Calculations on the reaction OH* + aniline → NHPh* + H2O on methylated amorphous SiO2 (a model of SiOCH), with 2.8 Si-CH3 and 1.4 OH per nm² (1.45 nm² cell, gas at 10 Pa) with transition-state theory on r²SCAN+rVV10 (remark: not checked against measurements; one patch of a glass that a learned potential made; the slab may have a lower form; with estimated vibrations) yield an E_a for desorption of the gaseous product (Arrhenius, 250 °C) of 0.41 eV, a log10(A_des / s⁻¹) for the gaseous product at 250 °C of 16.6 and a log10 k in s⁻¹ for the product desorption step at 250 °C of 12.6.